Simulation summary

Compound	Space group	System	Method	Remark	Result
NbSi2	No. 180	substitutional Pd impurity at the Si site (Pd_Si)	optB86b-vdW on r2SCAN geometries	not checked against measurements	solution energy (against bulk Pd and bulk Si) 1.00 eV
TiSi	No. 62	substitutional Mo impurity at the Ti site (Mo_Ti), element-rich limits at μi = μi(pure element) or where a vacancy formation energy reaches zero, other compounds neglected	DFT-r2SCAN	not checked against measurements	solution energy (Ti-rich, Mo from bulk Mo) 1.06 eV; solution energy (Si-rich, Mo from bulk Mo) -0.55 eV
Ta	No. 136	C interstitial (C_i), ground-state site, C–Ta coordination number 7, carbon uptake from CH4 with H2 evolution	r2SCAN+rVV10 on rescaled r2SCAN geometries	the same calculation in r2SCAN missed its lab check on heats of solution	solution energy (without zero-point energy) 0.35 eV; solution energy (with zero-point energy from r2SCAN) -0.21 eV
TiSi2	Cmcm	Pt on Si's site, the lowest of the inequivalent sites, rich limits set by the pure elements or spontaneous vacancies, ignoring other compounds	PBEsol on r2SCAN geometries	not checked against measurements	solution energy (Ti-rich, Pt from bulk Pt) -1.77 eV; solution energy (Si-rich, Pt from bulk Pt) -0.76 eV